1. MgMnSe2 (P-4m2): DFT (LDA) volume 24.0 Å³/atom
2. AgCuTa2O6 (R32), uniaxial strain ε = -0.5% along [0001]: DFT (PBEsol) volume 11.4 Å³/atom